Simulation summary

KCN (space group Pmmn) by r²SCAN => effective electron mass in the b direction 0.70 m₀, a-axis electron effective mass 1.7 m₀, electron effective mass me* along the c direction 3.4 m₀
Ta3Mo5 (space group R-3m) by r²SCAN => shear modulus μ 100 GPa, Young's modulus 265 GPa, Poisson's ratio 0.32, crystal density 13 g cm⁻³, K 250 GPa, universal anisotropy index A^U 0.36
C9H11NO5S (space group P21) by HSE => calculated lowest direct bandgap 5.44 eV, calculated band gap with SOC 5.42 eV
Ru5GaGe4 (space group P4/mmm) by r²SCAN => EFG Vzz (Ga) 0.64 ×10²¹ V/m², Ga-site field-gradient asymmetry parameter 0.00, magnitude of the Ga quadrupole coupling constant 2.66 MHz, position of the highest-frequency peak in the gallium NQR spectrum 1.33 MHz
YRuIrB2 (space group I-4m2) by r²SCAN => incompressibility 132 GPa
Na2MgAlF7 (space group Imma) by r²SCAN => EFG Vzz (Mg) -0.85 ×10²¹ V/m², Mg-site field-gradient asymmetry parameter 0.07, magnitude of the Mg quadrupole coupling constant 4.10 MHz, position of the highest-frequency peak in the magnesium NQR spectrum 1.23 MHz, EFG Vzz (Al) 0.54 ×10²¹ V/m², Al-site field-gradient asymmetry parameter 0.41
yttrium nickel boride (YNiB4) (space group I4/mmm) by r²SCAN => Bader partial charge averaged over Y sites 1.86 e, Bader partial charge averaged over Ni sites -0.12 e, Bader partial charge averaged over B sites -0.44 e
potassium mercury protactinium selenide (K3Hg2PaSe6) (space group C2/m) by r2SCAN+rVV10 => formation energy per atom -1.12 eV/atom
SrAgScTe3 (space group C2/m) by r2SCAN+rVV10 shifted to the HSE06 gap => index of refraction at 589 nm almost perpendicular to the ab-plane 3.66, refractive index along the b axis at 589 nm 3.83, refractive index at 589 nm for light polarized at 5° to a 3.84
C3H8INO2 (space group P21/c) by r2SCAN+rVV10 => n-type DOS effective mass 5.7 m₀, Nc at 300 K 3.4e+20 cm⁻³, spacing of the two lowest CBs 0.00 eV, mh* 8.9 m₀, mh* (DOS) 11 m₀, effective valence band density of states (300 K) 9.6e+20 cm⁻³
calcium gallium silicide (Ca3Ga3Si2) (space group Cmcm) by r²SCAN => EFG Vzz (Si) -1.96 ×10²¹ V/m², Si-site field-gradient asymmetry parameter 0.48
UCrP (space group P21/m) by r²SCAN => D(EF) 0.68 per eV per atom
antiperovskite Mn3IrN by r²SCAN => unscreened plasma energy of the conduction electrons 3.26 eV, solar absorptance of an opaque sample 42 %, visible light transmittance of a 10 nm film 20 %, avg. Im ε_inter for λ from 800 to 2500 nm 38
Y-Mg-Pt compound Y9Mg5Pt4 (space group P4/mmm) by r²SCAN => maximum ρλ over the transport axes 29.4 ×10⁻¹⁶ Ω m²
barium silver germanide (BaAg4Ge) (space group Cmcm) by r²SCAN => small-sphere absorption in water over the 400–700 nm range 23 μm²/μm³, small-sphere absorption in water over the 700–1350 nm range 5.1 μm²/μm³
Zr-Co-Ni compound Zr2Co3Ni4 (space group Fmmm) by r²SCAN => Zr 4d PDOS at EF (states/eV/Zr atom) 0.53, Co 3d PDOS at EF (states/eV/Co atom) 0.62, Ni 3d PDOS at EF (states/eV/Ni atom) 0.43